At the DFT-PBEsol level, the magnesium mercury oxide Mg2HgO3 [R-3m] shows a ΔHf of -1.96 eV per atom.
According to DFT-PBEsol, GeMgN2O8 [C2/m] has a ΔHf of -0.77 eV per atom.
According to r²SCAN+rVV10, the scandium aluminum silicide ScAlSi [I4/mmm] (remark: doubtful: it includes the strain energy of another functional's geometry) has a ΔHf of -0.61 eV per atom.
Measurements on BaAl2O4 (hexagonal, P63) find a formation enthalpy of -2324.2 kJ/mol (298 K). At the DFT-HSE06 level, the barium aluminum oxide BaAl2O4 [C2] shows a ΔHf of -3.17 eV per atom.
According to r²SCAN+D3(BJ)-ATM, the zirconium scandium gallium carbide Zr6ScGa2C3 [C2/m] has a ΔHf of -0.70 eV per atom.
According to DFT-HSE06, NbRuCu intermetallic [P63/mmc] has a ΔHf of 0.00 eV per atom.
At the MS2 level, HfCuZn4 intermetallic [P6/mmm] (remark: doubtful: it includes the strain energy of another functional's geometry) shows a ΔHf of -0.15 eV per atom.
At the PBEsol+SOC level, the tantalum tungsten rhenium phosphide TaW2ReP4 [P-6m2] (remark: doubtful: it includes the strain energy of another functional's geometry) shows a ΔHf of -0.51 eV per atom.
At the r²SCAN+SOC level, the sodium magnesium copper selenide NaMgCuSe2 [P2/c] shows a ΔHf of -0.97 eV per atom.
According to DFT-HSE06, Ta2Mo2CN3 [Pm] (remark: doubtful: it includes the strain energy of another functional's geometry) has a ΔHf of -0.76 eV per atom.
At the DFT-r2SCAN level, triclinic CaGe2O5 shows a ΔHf of -2.28 eV per atom.
At the DFT-PBEsol level, the yttrium platinum telluride YPt5Te [P4/mmm] shows a ΔHf of -0.59 eV per atom.